crystal & symmetry & system & functional & remark & E$_{f}$(q = 0, E$_{F}$ = E$_{VBM}$) [eV] & E$_{f}$(q = -1, E$_{F}$ = E$_{VBM}$) [eV] \\
\hline
TiSi$_{2}$O$_{6}$ & C2/c & Al-on-Si substitution, in the growth that favours it most & r²SCAN with HSE06 band edges & further charges may be stable & 2.02 & 3.61 \\